DFT results

Calculations on the gas-phase ligand exchange ScCp2Cl + SiH3N(CH3)2 → Sc(N(CH3)2)Cp2 + SiH3Cl with collision-limit rate theory on ωB97M-V//ωB97X-D3(BJ) (remark: not checked against measurements; no saddle was found, and the real rate may be far lower) yield a log10 of an upper limit on the reaction probability per collision at 100 °C in the high-pressure limit of -14.7, a log10 of an upper limit on the reaction probability per collision at 200 °C in the high-pressure limit of -12.0, a log10 of an upper limit on the reaction probability per collision at 300 °C in the high-pressure limit of -10.3 and a log10 of an upper limit on the reaction probability per collision at 400 °C in the high-pressure limit of -9.0. With rev-vdW-DF2, we obtain for the reaction Rh(CH2CHCHCH2)(Cp)* → Rh(CH2CHCHCH)(Cp)* + H* on Rh(111) precovered with 12.7 H per nm² (1.57 nm² cell) (remark: this method missed its lab check on clean surfaces' barriers; an adsorbate's ring lies on the surface, and has nearly left its metal; an adsorbed state may be short-lived) an activation barrier relative to the adsorbed reactant of 1.13 eV. With r2SCAN with half a core hole, we obtain for an O atom (of a hydroxyl; neighbours Zn at 2.03 Å (which has 4 O), In at 2.22 Å (5 O), Ga at 2.27 Å (5 O); H at 0.975 Å; 0.98 Å from the defect) at interstitial H (charge +1; as a hydroxyl; nearest metals Zn at 2.2 Å, Zn at 2.4 Å, In at 2.6 Å, Zn at 2.6 Å and Ga at 2.9 Å) in amorphous In-Ga-Zn oxide (In:Ga:Zn = 1:3:2) (remark: such values missed their lab check; a learned potential made the glass) an O K-edge XAS onset shift vs. the same atom in the defect-free structure of 1.50 eV and a centre-of-gravity shift of the O K-edge absorption spectrum with respect to the same atom in the defect-free cell of 0.96 eV. Calculations on the arsenic–vacancy complex (AsGe–VO) in rutile germanium dioxide (charge 0, spin 1/2, about Cs symmetry, nucleus: As with 5 O at 1.90 to 2.00 Å, part of the defect, 2.79 Å from the atom with the most spin) with r2SCAN on HSE06 geometries (remark: this charge is never the stable one; the isotropic part lacks core polarization; in a test radical the isotropic part was over 25% off the all-electron value) yield a ⁷⁵As isotropic hyperfine coupling constant a_iso of 2275 MHz and an axial hyperfine interaction parameter b for ⁷⁵As (where A∥ = a + 2b) of -8.39 MHz. With r²SCAN, we obtain for vacant O site near the boundary between non-crystalline Y2O3 and non-crystalline SiO2 (1.3 Å into the amorphous SiO2 from interface 1, at a site bonded to 2 Si + 1 Y) (remark: one site in one model; shallow levels aren't counted; includes a wider rearrangement of the stack) a lowest-formation-energy charge state with the Fermi level at the valence band edge of amorphous Y2O3 of 2 e and a most stable charge state when E_F lies at the CBM of a-Y2O3 of 0.00 e. Calculations on B on Mg's site next to a vacancy of O in MgO (Fm-3m) (charge +2, Cs symmetry, local vibrational mode: the highest of 4) with r²SCAN yield a fraction of the mode's kinetic energy localized on the defect's B atom of 0.74, a fractional contribution to the kinetic energy of the mode from one oxygen atom located 1.40 Å from the defect boron of 0.15, a fractional contribution to the mode's kinetic energy from the larger contributor of 2 oxygen atoms 1.41 Å from the defect's boron of 0.04, a fraction of the mode's kinetic energy on an O atom 1.41 Å from the defect's B (smaller fraction of 2 such atoms) of 0.04 and an angle between ⟨111⟩ and the displacement of the defect B atom of 21 degrees. Calculations on Mn at the Σ13 (510)[001] symmetric tilt grain boundary in bcc Mo (one solute atom per 0.76 nm²) with GGA-PBEsol (remark: only its sign in r2SCAN was checked against measurements) yield a free-surface minus interface segregation energy per solute atom (Rice-Wang, negative = embrittling), with the most stable site on either fracture surface of -0.17 eV. With PBE0-D3(BJ)/SMD//B3LYP-D4, we obtain for aqueous-phase scission of the scandium–oxygen bond in ScCl2(H2O)-OSc(OH)2(H2O) (a molecular model for Sc2O3) by the OH⁻ ion (3 further explicit waters, etchant at 1 mol/L, hydrolysis) (remark: this method missed its lab check; the change with temperature is unreliable; the metal has fewer neighbors than in many solids, so may react far more easily than its film; the metal may hold too few waters; ωB97M-V's barriers on metals are below measured ones; forms with a further bridge, which can be much lower, were left out) a log10(k_Eyring/s⁻¹) per bond at 80 °C with 1 mol/L etchant of 6.2. With HSE06-D3//r2SCAN+rVV10, we obtain for adsorbed SiF4 on fluorinated bixbyite-phase Y2O3(111) with a bridging F density of 3.1 nm⁻² (coverage 0.52 per nm², intact) (remark: not checked against measurements) an adsorbate binding energy E_b (more negative = stronger binding) of -2.17 eV. With RPBE, we obtain for molybdenum phosphide (No. 187) (WC-type structure, in shear on (10-10) along [-12-10], other stresses relaxed) (remark: not checked against measurements) a shear strain (engineering) at peak stress of 21 %. Calculations on lateral Ga diffusion within the coincidence-lattice interface of Rh(111) on Ti-terminated TiN(111) (matched at 16:13 surface cells, rotated by 13.9°, TiN strained by -0.4% and -0.4%) with RPBE (remark: the same calculation in r2SCAN missed its lab check; an idealized interface; metastable, as the host can rebuild around the defect) yield a ΔE for moving the solute from its most stable bulk Rh site to the segregation site (negative = downhill) of -0.10 eV. Calculations on the rupture of the Si–N linkage upon HF2⁻ attack on SiF3–NHSiF3 (a molecular model of silicon nitride) in aqueous media (3 further explicit waters, etchant at 1 mol/L, associative path) with PBE0-D3(BJ)/SMD//B3LYP-D4 (remark: this method missed its lab check) yield a Gibbs energy ΔG of the 2-fold H-transfer transition state TS4 referenced to the separate reactants at 25 °C of -8.8 kJ mol⁻¹, a free energy ΔG at 25 °C of transition state 5 (transfer of hydrogen) relative to the free reactants of -34.8 kJ mol⁻¹, a free-energy difference at 25 °C (fifth intermediate, an adduct, minus separated reactants) of -39.4 kJ mol⁻¹, a Gibbs free energy of TS6 (Si-N bond cleavage) relative to the separated reactants at 25 °C of -31.7 kJ mol⁻¹ and a Gibbs energy ΔG of the post-reactive complex relative to the reactants at infinite separation (25 °C) of -75.7 kJ mol⁻¹.